crystal; symmetry; case; theory; remark; result
ordered Mg₀.₄Cd₀.₆Se; I4̄m2, no. 119; native cadmium interstitial; r2SCAN+rVV10 with HSE06 band edges; further charges may be stable; "unpaired electron number in the q = +2 state 0.00; unpaired electron number in the q = +1 state 1; unpaired electron number in the q = 0 state 0.00"
2H-WS₂; P6₃/mmc, no. 194; boron at an interstitial site; r2SCAN+rVV10 with HSE06 band edges; further charges may be stable; "unpaired electron number in the q = +2 state 1; unpaired electron number in the q = +1 state 0.00; unpaired electron number in the q = 0 state 1; unpaired electron number in the q = -1 state 0.00"
Ga₄GeSb₂Te; I4̄2m, no. 121; germanium vacancy; r2SCAN+rVV10 with HSE06 band edges; further charges may be stable; "unpaired electron number in the q = -1 state 1; unpaired electron number in the q = -2 state 0.00"
δ-GeS2; I41/acd; As on Ge's site; r2SCAN+rVV10 with HSE06 band edges; -; "unpaired electron number in the q = +1 state 0.00; unpaired electron number in the q = 0 state 1; unpaired electron number in the q = -1 state 0.00"
ordered Mg₀.₅Zn₀.₅Se; P3m1, no. 156; native selenium interstitial; r2SCAN+rVV10 with HSE06 band edges; -; "unpaired electron number in the q = +2 state 0.00; unpaired electron number in the q = +1 state 1; unpaired electron number in the q = 0 state 0.00; unpaired electron number in the q = -2 state 0.00"
RbSmO₂; R3̄m, no. 166; native oxygen interstitial; r2SCAN with HSE06 band edges; -; "unpaired electron number in the q = +1 state 1; unpaired electron number in the q = 0 state 0.00; unpaired electron number in the q = -2 state 0.00"
Bi₂(SeO₃)₃; P2₁/c, no. 14; nitrogen replacing oxygen, 4e (0.49, 0.03, 0.3); r2SCAN with HSE06 band edges; -; "unpaired electron number in the q = +1 state 2; unpaired electron number in the q = 0 state 1; unpaired electron number in the q = -1 state 0.00"
K₂HfH₆; P6̄2m, no. 189; barium replacing potassium; r2SCAN with HSE06 band edges; further charges may be stable; "unpaired electron number in the q = +1 state 0.00; unpaired electron number in the q = 0 state 1"
P-phase Cu₂MoS₄; -; sulfur vacancy; r2SCAN+rVV10 with HSE06 band edges; -; "unpaired electron number in the q = +1 state 1; unpaired electron number in the q = 0 state 0.00"
BaAgSF; P4/nmm, no. 129; native fluorine interstitial; r2SCAN with HSE06 band edges; further charges may be stable; "unpaired electron number in the q = 0 state 1; unpaired electron number in the q = -1 state 0.00"
LiTaF₆; R3̄, no. 148; antisite tantalum on the lithium sublattice; r2SCAN with HSE06 band edges; -; "unpaired electron number in the q = +4 state 0.00; unpaired electron number in the q = +3 state 1; unpaired electron number in the q = +2 state 2; unpaired electron number in the q = +1 state 3; unpaired electron number in the q = 0 state 2; unpaired electron number in the q = -1 state 1"
PbB4O7; Pmn21; Tl on Pb's site; r2SCAN with HSE06 band edges; -; "unpaired electron number in the q = +1 state 0.00; unpaired electron number in the q = 0 state 1; unpaired electron number in the q = -1 state 0.00"
ordered In₀.₅Al₀.₅Sb; R3m, no. 160; antisite antimony on the aluminum sublattice; r2SCAN+rVV10 with HSE06 band edges; -; "unpaired electron number in the q = +2 state 0.00; unpaired electron number in the q = +1 state 1; unpaired electron number in the q = 0 state 0.00"
Y2MoO3(SeO3)3; P-1; interstitial H; r2SCAN with HSE06 band edges; -; "unpaired electron number in the q = +1 state 0.00; unpaired electron number in the q = 0 state 1; unpaired electron number in the q = -1 state 0.00"
Si₂ON₂; Cmc2₁, no. 36; native nitrogen interstitial; r2SCAN with HSE06 band edges; -; "unpaired electron number in the q = +1 state 0.00; unpaired electron number in the q = 0 state 1; unpaired electron number in the q = -1 state 0.00; unpaired electron number in the q = -3 state 0.00"
ZnBe₃Se₄; P4̄3m, no. 215; antisite selenium on the zinc sublattice; r2SCAN with HSE06 band edges; further charges may be stable; "unpaired electron number in the q = +2 state 0.00; unpaired electron number in the q = +1 state 1; unpaired electron number in the q = 0 state 0.00; unpaired electron number in the q = -2 state 0.00"
Cu₂HgGeTe₂Se₂; C2, no. 5; iron replacing copper; r2SCAN+rVV10 with HSE06 band edges; further charges may be stable; unpaired electron number in the q = +1 state 4
Cd3Se2S; Cc; Cd vacancy, site 4a at 0.02 0.42 0.01; r2SCAN+rVV10 with HSE06 band edges; -; "unpaired electron number in the q = +2 state 0.00; unpaired electron number in the q = -1 state 1; unpaired electron number in the q = -2 state 0.00"
La₃BeAlS₇; P6₃, no. 173; magnesium replacing lanthanum; r2SCAN with HSE06 band edges; -; "unpaired electron number in the q = +1 state 0.00; unpaired electron number in the q = 0 state 1; unpaired electron number in the q = -1 state 0.00"
CsK2Ho(PO4)2; P-3m1; interstitial O; r2SCAN with HSE06 band edges; -; "unpaired electron number in the q = +1 state 1; unpaired electron number in the q = 0 state 0.00; unpaired electron number in the q = -1 state 1; unpaired electron number in the q = -2 state 0.00"
β-TaON; P21/c; Si on N's site; r2SCAN with HSE06 band edges; -; "unpaired electron number in the q = +3 state 0.00; unpaired electron number in the q = +2 state 1; unpaired electron number in the q = +1 state 2; unpaired electron number in the q = 0 state 1"
Ca₅ZnO₆; C2/m, no. 12; antisite zinc on the calcium sublattice, Wyckoff site 4g, x = 0, y = 0.34, z = 0; r2SCAN with HSE06 band edges; further charges may be stable; "unpaired electron number in the q = +1 state 1; unpaired electron number in the q = 0 state 0.00"
Ba₂SrWO₆; C2/m, no. 12; manganese replacing tungsten; r2SCAN with HSE06 band edges; -; "unpaired electron number in the q = +1 state 4; unpaired electron number in the q = -2 state 3"
I-Cu₂WS₄; -; tungsten vacancy; r2SCAN+rVV10 with HSE06 band edges; further charges may be stable; "unpaired electron number in the q = 0 state 0.00; unpaired electron number in the q = -1 state 1; unpaired electron number in the q = -2 state 0.00"